sapphire (Al2O3), Br_O defect | G₀W₀@r²SCAN + r²SCAN relaxation energies (remark: the carriers may be the host's own; a charge may not be stable; the host's gap may be too narrow; not converged with the cell's size; not checked against measurements) | (2+/+) double donor level above the valence band 0.32 eV